First-principles data

When an In atom (neighbours O at 2.06, 2.10, 2.10, 2.28 and 2.36 Å; nearest metal Ga at 2.96 Å; 2.15 Å from the defect) at an O vacancy (charge +1; the missing O was bonded to 2 In and 1 Ga; nearest metals Ga at 1.9 Å, In at 2.1 Å, In at 3.0 Å, Ga at 3.7 Å and Ga at 3.7 Å) in glassy InGaZnO$_{4}$ is calculated with HSE06 on r2SCAN geometries (remark: not checked against measurements; a learned potential made the glass; it may ionize in a larger cell; this method's Ga and In couplings were 30 to 70% too small in two measured radicals; the isotropic part lacks core polarization; this form is never the stable one in HSE06), the isotropic hyperfine interaction with the indium-115 nucleus is 697 MHz, the ¹¹⁵In A-tensor principal value (smallest by absolute value) is 661 MHz, the principal hyperfine parameter A$_{ii}$ of ¹¹⁵In (second largest in magnitude) is 665 MHz and the largest-magnitude principal value of the ¹¹⁵In hyperfine tensor is 764 MHz.